Computed values

HNEt2 adsorbed on bare anatase TiO2(101), coverage 0.86 per nm², intact | r2SCAN+rVV10 | distortion energy of the surface on adsorption 0.29 eV | adsorbate contribution to the deformation energy 0.22 eV | interaction energy of the strained adsorbate and surface in the distortion/interaction analysis -2.02 eV | adsorption energy contribution from nonlocal vdW correlation -0.42 eV